Within rVV10, a sheet of In2SeS (space group Imm2) (1 layer) is found to have an ionization potential of 6.26 eV.

Within r2SCAN-L, substitutional Nb on the Zr site in Zr3O (space group P6322) (site fraction 1/18) (remark: doubtful: it includes the strain energy of another functional's geometry) is found to have a substitution energy of 0.74 eV.

Al4Te4BrClI2 (space group P1) was studied in EV93, where its mean electronic relative permittivity equals 4.140 and its long-wavelength refractive index (mean over directions) equals 2.035.

The (10-10) facet of LaNi2Ga (space group P63/mmc) (10.8 Å thick film) was studied in DFT (r2SCAN), where its mean distance to the nearest neighbour equals 2.489 Å, its distance between the film's outermost nuclei equals 9.404 Å and its shortest distance between two atoms equals 2.357 Å.

CsKNaP (space group P-3m1) was studied in DFT (PBEsol), where its electron effective mass equals 0.15 m_e.

Al substituting for Si in Co3Si (space group P63/mmc) (1 in 6) was studied in hybrid DFT (HSE06), where its density of states within about 0.4 eV of the Fermi level equals 0.315 states/eV per atom, its spin polarisation near the Fermi level equals -22.04 %, its net spin moment of the cell equals 28.83 μB and its largest spin moment on one atom equals 1.786 μB.

Within r2SCAN+rVV10, the (11-20) facet of SrLaTeSe (space group R3m) (4.4 Å thick film) is found to have a surface energy of 0.83 J/m2.

Substitutional Pb on the Si site in stannite Cu2ZnSiTe4 (site fraction 1/5) was studied in vdW-DF3-opt2, where its calculated widest gap near the Fermi level equals 0.316 eV and its calculated gap between filled and empty levels equals 0.000 eV. In the lab, undoped Cu2ZnSiTe4 (stannite, I-42m) shows a band gap of 1.47 eV (300 K, direct).

The (010) facet of Cu2GeTe3 (space group Imm2) (18.8 Å thick film) was studied in MACE-MPA-0 (machine-learned potential), where its surface energy equals 0.23 J/m2.

Within HISS, Mn12Co12WGe11 (space group P-62m) is found to have a density of states within about 0.4 eV of the Fermi level of 0.244 states/eV per atom, a spin polarisation near the Fermi level of -24.66 % and a largest spin moment on one atom of 3.906 μB.

Within MACE-MPA-0 (machine-learned potential), Zr4SeS3 (space group I4mm) is found to have a formation energy of -1.39 eV/atom.

Within DFT (PBEsol), the (11-20) facet of Hf3TiP4 (space group P3m1) (9.0 Å thick film) is found to have a density of states within about 0.2 eV of the Fermi level of 0.536 states/eV per atom.

Within DD-r2SCANH, a neutral Li-on-Na antisite in K2NaLiTe2 (space group P-4m2) (periodic cell with 48 atoms) is found to have a calculated widest gap near the Fermi level of 4.035 eV and a calculated gap between filled and empty levels of 4.035 eV.

Within hybrid DFT (HSE06), LuScB2O6 (space group R-3) (remark: doubtful: it includes the strain energy of another functional's geometry) is found to have an energy of mixing from LuBO3 and ScBO3 in the R-3c structure of -2.006 meV/atom.

Within hybrid DFT (HSE06), a (001) film of TiTa2Ge6 (about 14 Å thick ({0001} on the underlying hexagonal axes)) is found to have a calculated band gap of 0.00 eV.

An ultrathin sheet of TaGaOCl4 was studied in HISS, where its electron affinity equals 4.72 eV.

The (110) facet of Mg2C (space group Fm-3m) (3.8 Å thick film) was studied in SCAN, where its work function equals 3.67 eV.

Within HSE06+D3, a sheet of alpha-ZrI2 (space group P21/m) (2 layers) is found to have an ionization potential of 4.39 eV.

Substitutional Sb on the Sn site (11-fold site) in LaRhSn5 (space group P4/mmm) (site fraction 1/20) was studied in optPBE-vdW (remark: doubtful: it includes the strain energy of another functional's geometry), where its substitution energy equals 0.25 eV.

Within DFT (r2SCAN), substitutional Sn on the Al site in Mo3Co3Al2 (space group R32) (site fraction 1/8) is found to have a lattice constant a of 6.991 Å, a lattice constant c of 7.610 Å, a mean distance from the doped site to its 13 nearest neighbours of 2.809 Å and a change in volume per atom of 1.422 %.

Within DFT (PBEsol), the (010) facet of Ca2AgGaN (space group P21/m) (7.2 Å thick film) is found to have a surface energy of 1.01 J/m2.

The (10-11) facet of Ti7Ni6 (space group R-3m) (12.3 Å thick film) was studied in HISS, where its work function equals 3.91 eV.

Within DD-PBE0, a neutral Bi vacancy in K4Ag2SbBi (space group Amm2) (periodic cell with 32 atoms) (remark: doubtful) is found to have a net spin moment of the cell of 1 μB.

Within DFT (LDA), Sn2GeZnO4 (space group Pm) is found to have a formation energy of -1.45 eV/atom.